{"formula": "YRh2Sn", "sg": "I4/mmm", "case": "(100) surface, 11.1 Å film", "xc": "hybrid DFT (HSE06)", "remark": "doubtful", "electron work function [eV]": 3.62}
{"formula": "Hf2CoAu", "sg": "P21/m", "case": "(010) surface, 8.3 Å film", "xc": "DFT (LDA)", "electron work function [eV]": 4.34}
{"formula": "rhombohedral Cu3Al2 intermetallic", "sg": "#166", "case": "(10-11) slab, 4.7 Å film", "xc": "AM05", "electron work function [eV]": 4.09}
{"formula": "Co2AgCu", "sg": "I4/mmm", "case": "(100) surface, 7.1 Å film", "xc": "HISS", "electron work function [eV]": 4.01}
{"formula": "orthorhombic CaLaNiCu intermetallic", "sg": "#38", "case": "(0 1 0) slab, 3.9 Å film", "xc": "HSEsol", "electron work function [eV]": 2.72}
{"formula": "monoclinic Au3Sn2Bi2 intermetallic", "sg": "#12", "case": "(1 1 0) slab, 4.0 Å film", "xc": "HISS", "electron work function [eV]": 4.35}
{"formula": "Y2FeNiGe4", "sg": "Amm2", "case": "(010) surface, 6.1 Å film", "xc": "DFT (PBEsol)", "remark": "doubtful: the cells may differ in a second way, such as a distortion that only some of them made, so their differences needn't come from the stated change", "electron work function [eV]": 4.16}
{"formula": "tetragonal Zr4MnRh3 intermetallic", "sg": "#123", "case": "(1 1 0) slab, 9.1 Å film", "xc": "vdW-DF3-opt1", "electron work function [eV]": 4.16}
{"formula": "trigonal Ir5Pd intermetallic", "sg": "#164", "case": "(10-10) slab, 7.0 Å film", "xc": "DFT (r2SCAN)", "electron work function [eV]": 5.20}
{"formula": "tetragonal cerium dicarbide", "case": "(1 1 0) slab, 7.9 Å film", "xc": "DFT (PBEsol)", "electron work function [eV]": 2.84, "expt.": "CeC2 (I4/mmm): work function = 2.49 eV"}
{"formula": "orthorhombic Nb5Cr intermetallic", "sg": "#65", "case": "(0 1 0) slab, 6.7 Å film", "xc": "DFT (PBEsol)", "electron work function [eV]": 4.63}
{"formula": "tetragonal ZrTiPd intermetallic", "sg": "#129", "case": "(1 0 0) slab, 7.9 Å film", "xc": "DFT (PBEsol)", "electron work function [eV]": 3.76}
{"formula": "tetragonal NbAu4 intermetallic", "sg": "#139", "case": "(0 0 1) slab, 10.2 Å film", "xc": "rev-vdW-DF2", "electron work function [eV]": 5.38}
{"formula": "tetragonal calcium silver gallium sulfide (CaAg2GaS4)", "sg": "#121", "case": "(1 0 0) slab, 6.8 Å film", "xc": "DFT (PBEsol)", "electron work function [eV]": 6.28}
{"formula": "monoclinic AgSeO3", "sg": "#11", "case": "nanosheet, 1 layer", "xc": "rVV10", "electron work function [eV]": 6.12}
{"formula": "trigonal Ni3Cu2Ga intermetallic", "sg": "#164", "case": "(10-10) slab, 10.3 Å film", "xc": "DFT (r2SCAN)", "electron work function [eV]": 4.70}
{"formula": "rhombohedral zirconium tantalum molybdenum carbide (Zr2TaMoC4)", "sg": "#160", "case": "(11-20) slab, 6.4 Å film", "xc": "r2SCAN+SOC", "electron work function [eV]": 3.55}
{"formula": "rhombohedral iron antimonide (Fe2Sb3)", "sg": "#167", "case": "(10-11) slab, 10.4 Å film", "xc": "hybrid DFT (HSE06)", "remark": "doubtful", "electron work function [eV]": 4.50}
{"formula": "La2Sc4Ge3O2", "sg": "I4/mmm", "case": "(101) surface, 8.4 Å film", "xc": "DFT (LDA)", "electron work function [eV]": 2.80}
{"formula": "orthorhombic Ti2Hf3C2N3", "sg": "#44", "case": "(0 1 0) slab, 8.9 Å film", "xc": "HSE12", "electron work function [eV]": 2.55}
{"formula": "LaPtAuAl2 intermetallic", "case": "film with its surfaces parallel to the (100) planes, about 9 Å thick (on the ordered crystal's own axes), with Cd for the outermost Al", "xc": "DFT (r2SCAN)", "electron work function [eV]": 3.83}
{"formula": "PtHf2Se3Te3", "case": "neutral point defect V_Hf (next to 3 Se and 3 Te) in a sheet, 27-atom cell", "xc": "WC", "remark": "doubtful", "electron work function [eV]": 5.49}
{"formula": "hexagonal RuNi2Cu intermetallic", "sg": "#187", "case": "(11-20) slab, 5.1 Å film", "xc": "DFT (r2SCAN)", "remark": "doubtful", "electron work function [eV]": 4.36}
{"formula": "orthorhombic Ag2MgTeSe4", "sg": "#74", "case": "(1 1 0) slab, 13.9 Å film", "xc": "hybrid DFT (HSE06)", "electron work function [eV]": 5.06}
{"formula": "trigonal Pd2Ga2Al intermetallic", "sg": "#164", "case": "(11-20) slab, 8.4 Å film", "xc": "DFT (PBEsol)", "electron work function [eV]": 4.74}
{"formula": "MnSbTe", "case": "neutral point defect Te_Sb in a sheet, 36-atom cell", "xc": "HSE03", "remark": "doubtful: this k-mesh is coarse for a metal", "electron work function [eV]": 4.55}
{"formula": "orthorhombic V3WRu2 intermetallic", "sg": "#65", "case": "(0 1 0) slab, 12.7 Å film", "xc": "HSEsol", "electron work function [eV]": 4.99}
{"formula": "cubic CaZn intermetallic", "sg": "#221", "case": "(1 1 0) slab, 5.1 Å film", "xc": "DFT (PBEsol)", "electron work function [eV]": 3.04}
{"formula": "RuCo2Ni", "sg": "P-6m2", "case": "(11-20) surface, 3.8 Å film", "xc": "hybrid DFT (HSE06)", "remark": "doubtful: the run may have ended in a false, metastable or unconverged electronic or spin state", "electron work function [eV]": 4.16}
{"formula": "monoclinic scandium zirconium cobalt silicide (ScZrCoSi2)", "sg": "#12", "case": "(0 0 1) slab, 8.2 Å film", "xc": "DFT (PBEsol)", "electron work function [eV]": 3.49}
{"formula": "Hf2RuRh", "sg": "Fm-3m", "case": "(110) surface, 9.1 Å film", "xc": "DFT (r2SCAN)", "electron work function [eV]": 4.32}
{"formula": "TaCo", "sg": "Cmcm", "case": "(010) surface, 12.4 Å film", "xc": "SOGGA", "electron work function [eV]": 3.91}